{"compound": "a-InGaZnO₄ (low density, 5.24 g/cc)", "system": "O atom (bonded to 2 In and 2 Zn at 1.90 to 2.17 Å), defect-free, quenched sample 6", "method": "r2SCAN meta-GGA", "remark": "such values missed their lab check; a learned potential made the glass", "¹⁷O C_Q [MHz]": 2.03, "asymmetry parameter of the nuclear quadrupole interaction": 0.55}
{"compound": "O in place of one Pt atom in the top plane of the Pt(111) surface", "system": "O relaxes off the site", "method": "rev-vdW-DF2", "remark": "this method missed its lab check on pure metals; metastable, as the impurity lies lower away from the site", "O_Pt defect formation energy with chemical potentials from gas-phase H₂O minus H₂ for O and the elemental solid for Pt [eV]": 2.08, "E_segr from a like site at 4.6 Å depth to this site (negative if exothermic) [eV]": -1.38}
{"compound": "amorphous mixed oxide of indium, gallium and zinc in the atomic proportions 2:3:1", "system": "O atom (neighbours Ga at 1.94 Å (which has 5 O), Ga at 1.95 Å (5 O), Ga at 2.15 Å (5 O), In at 2.18 Å (5 O); 2.49 Å from the defect) at an O vacancy (charge 0; the missing O was bonded to 1 In and 2 Ga; nearest metals Ga at 1.5 Å, Ga at 1.5 Å, In at 2.3 Å, Ga at 2.7 Å and Ga at 3.5 Å)", "method": "LAK ΔSCF on r2SCAN geometries", "remark": "not checked against measurements; a learned potential made the glass", "O 1s binding energy relative to the average for oxygen in the defect-free film [eV]": 0.18}
{"compound": "aqueous complex formation ([Hg(H₂O)₆]^2+ + NO₃^- = [Hg(NO₃)(H₂O)₅]^+ + H₂O)", "system": "ligand, in any protonation state: nitrate", "method": "ωB97M-V/SMD//B3LYP-D4 with 12 explicit outer waters", "remark": "this method missed its lab check; the method's mean absolute error on like measurements is 1.8 log units", "log K for binding at 25 °C": 2.0, "standard reaction Gibbs energy at 25 °C [kJ mol⁻¹]": -11.2}
{"compound": "free-standing (101)-oriented film of polar orthorhombic HfO₂ (Pmn21, 6 cation layers thick)", "system": "indexed on a 3.4 × 5.1 × 3.8 Å cell, with 1 × (OH⁻ added on the positive face and H⁺ added on the negative face) per 26 Å² cell, faces named by its polarization as cut", "method": "r2SCAN on r2SCAN+rVV10 geometries", "remark": "not checked against measurements; the film left that phase as it relaxed, and what it became depends on the search; rough, as the bare film leaves this phase", "energy of reaction of the pristine film with H₂O, per charge pair formed on its faces (negative if exothermic) [eV]": 0.151}
{"compound": "alpha-alumina", "system": "arsenic substituting for aluminum, charge +2, atom: Al with 6 O at 1.81 to 2.06 Å, 2.7 Å from the defect", "method": "PBEsol ΔSCF on r2SCAN geometries", "remark": "such values missed their lab check, which had only other elements", "EB(Al 2p) − EB(Al 2p, perfect crystal) [eV]": 1.07}
{"compound": "amorphous mixed oxide of indium, gallium and zinc in the atomic proportions 2:1:2", "system": "H atom (of a hydroxyl; nearest O at 1.005 and 1.58 Å; its O has In at 2.12 Å (which has 6 O), Zn at 2.15 Å (5 O), In at 2.34 Å (6 O)) at interstitial H (charge +1; as a hydroxyl; nearest metals In at 2.5 Å, In at 2.7 Å, In at 2.8 Å, Zn at 2.8 Å and In at 2.9 Å)", "method": "HSE06 on r2SCAN geometries", "remark": "such values missed their lab check, which had only other elements; a learned potential made the glass; includes a lasting rearrangement of the glass", "NQCC C_Q for ²H [MHz]": 0.178, "asymmetry parameter of the nuclear quadrupole interaction": 0.04}
{"compound": "molybdenum disilicide (MoSi₂)", "space_group": "#139", "system": "C11b structure, in compression along [110], other stresses relaxed", "method": "r2SCAN meta-GGA", "remark": "past the first instability in r2SCAN", "interatomic distance of the Si-Si neighbours stretched most by the load at 16% strain in compression [Å]": 2.811, "interatomic distance of the Si-Si neighbours stretched most by the load at 18% strain in compression [Å]": 2.890, "interatomic distance of the Si-Si neighbours stretched most by the load at 19% strain in compression [Å]": 2.935, "interatomic distance of the Si-Si neighbours stretched most by the load at 20% strain in compression [Å]": 3.001}
{"compound": "non-polar Pbcn phase of HfO₂ with 12.5% of the cations replaced by Bi and 3.12% of the O sites vacant for charge compensation", "system": "stress-free, one quasi-random Hf28Bi4O62 cell", "method": "r2SCAN+rVV10", "remark": "not checked against measurements", "calculated band gap (counting any defect levels) [eV]": 3.20}
{"compound": "gas-phase dissociative ionization e⁻ + BH3(thf) → BH3⁺ + THF + 2 e⁻", "system": "thf: tetrahydrofuran", "method": "ωB97M-V//ωB97X-D3(BJ)", "remark": "not checked against measurements", "0 K thermochemical limit for the reaction [eV]": 12.73}
{"compound": "the gas-phase dissociative ionization e⁻ + SiBr3 → SiBr2⁺ + Br + 2 e⁻", "method": "ωB97M-V//ωB97X-D3(BJ)", "remark": "not checked against measurements", "0 K thermochemical limit for the reaction [eV]": 11.27}
{"compound": "gaseous triisopropoxoaluminium (Al(OiPr)3)", "system": "C atom (bonded to 3 H and C; one of 6 alike), isolated molecule", "method": "r2SCAN+rVV10", "d(C–H) [Å]": 1.09, "bond length d(C-C) [Å]": 1.52}